| formula | system | functional | remark | smallest-magnitude principal value of the ¹⁷⁷Hf hyperfine tensor [MHz] | intermediate-magnitude principal value of the ¹⁷⁷Hf hyperfine tensor [MHz] | principal component of A(¹⁷⁷Hf) with the largest absolute value [MHz] |
|---|---|---|---|---|---|---|
| monoclinic hafnium dioxide | complex of N incorporated on the O sublattice and Y incorporated on the Hf sublattice, charge +3, spin 1/2, on the O site with 3 Hf at a mean 2.08 Å, about C1 symmetry, nucleus: Hf with 7 O at 2.03 to 2.31 Å, 3.08 Å from the atom with the most spin | HSE06 hybrid DFT | the isotropic part lacks core polarization | 19.1 | 19.4 | 25.1 |